Computed values

r²SCAN molecular dynamics gives the recoil ejection of AlF from the surface of rearranged form of amorphous Al2O3 with OH, then modified (OH replaced by F: 3.6 per nm²) (kick along the outward normal to the group AlF as a whole with ligands that it shared with its neighbours, which has 4 Al-O and 1 F-Al bonds to the surface and whose Al lies 2.39 Å below the highest atom, 1.11 nm² cell at 0 K, one trajectory after a recoil of 28.56 eV) (remark: a learned potential made the glass) a sphere-integrated magnetic moment on the AlF fragment after 4.98 fs of 0.00 Bohr magnetons, a sphere-integrated magnetic moment on the AlF fragment after 10.23 fs of 0.00 Bohr magnetons, a sphere-integrated magnetic moment on the AlF fragment after 14.8 fs of 0.00 Bohr magnetons, a sphere-integrated magnetic moment on the AlF fragment after 20.57 fs of 0.00 Bohr magnetons, a sphere-integrated magnetic moment on the AlF fragment after 27.42 fs of 0.00 Bohr magnetons and a sphere-integrated magnetic moment on the AlF fragment after 34.05 fs of 0.00 Bohr magnetons.

r²SCAN+rVV10 predicts that t-Hf0.25Zr0.75O2:Ga (P42/nmc) with 6.25% Ga on the cation sublattice and 1.56% charge-compensating V_O on the O sublattice (fully relaxed Zr23Hf7Ga2O63 supercell, one special quasi-random structure) (remark: not checked against measurements) has a shortest edge length of the pseudo-cubic unit cell of 5.062 Å, an intermediate pseudocubic lattice constant of 5.063 Å and a long-axis lattice parameter of the pseudocubic cell of 5.186 Å.

PBEsol on rescaled r²SCAN geometries gives a free-standing 1.93 nm thick (111) film of TaC (Fm-3m) (15 atomic layers, both faces Ta-terminated, 300 K, current along [1-21]) (remark: not checked against measurements) a G_ball/W (ΔEF = -0.2 eV) of 14.4 G₀/nm, a G_ball/W (ΔEF = -0.1 eV) of 14.8 G₀/nm, a G_ball/W (ΔEF = +0.1 eV) of 12.5 G₀/nm and a G_ball/W (ΔEF = +0.2 eV) of 13.0 G₀/nm.

r²SCAN on HSE06 geometries predicts that the vacancy-zinc pair (V_N–Zn_Al) in 2H-AlN (charge +1, spin 1/2, about Cs symmetry, nucleus: Al with 4 N at 1.87 to 1.92 Å, 2.99 Å from the atom with the most spin, mean of 2 alike) has a site spin magnetisation (Voronoi-cell integration) of 0.004 electrons.